r2SCAN+rVV10 run on antipolar orthorhombic (Pbca) ZrO2 with Ga on 12.5% of the cation sites and compensating vacancies on 3.12% of the O sites, clamped to the polar phase's (111) plane at -2% biaxial strain, in its own lowest orientation, one quasi-random Zr28Ga4O62 cell finished: Bader charge of Ga (average) = 2.01 e, Bader charge of Zr (average) = 2.68 e, Bader charge of O (average) = -1.34 e
r2SCAN+rVV10 run on Be+Hf co-substituted GaN in the zinc blende structure (cation site fractions: Be 4.17%, Hf 4.17%), unstressed, disorder represented by a single Ga₄₄Be₂Hf₂N₄₈ quasirandom cell finished: Bader charge of Ga (average) = 1.65 e, Bader charge of Hf (average) = 2.32 e, Bader charge of Be (average) = 1.73 e, Bader charge of N (average) = -1.68 e
r2SCAN+rVV10 run on (Mg, Si) co-doped layered hexagonal GaN with 16.7% Mg and 16.7% Si on the cation sites, layers held flat, -2% biaxial strain relative to the wurtzite phase's (0001) plane, one Ga₃₂Mg₈Si₈N₄₈ SQS cell finished: Bader charge of Ga (average) = 1.67 e, Bader charge of Mg (average) = 1.70 e, Bader charge of Si (average) = 3.14 e, Bader charge of N (average) = -1.92 e
r2SCAN+rVV10 run on Ga-doped polar orthorhombic Hf₀.₂₅Zr₀.₇₅O₂ (Pca2₁) with Ga on 6.25% of cation sites and charge-compensating vacancies on 1.56% of O sites, unstressed, disorder represented by a single Zr₂₃Hf₇Ga₂O₆₃ quasirandom cell finished: Bader charge of Ga (average) = 2.01 e, Bader charge of Zr (average) = 2.69 e, Bader charge of Hf (average) = 2.73 e, Bader charge of O (average) = -1.35 e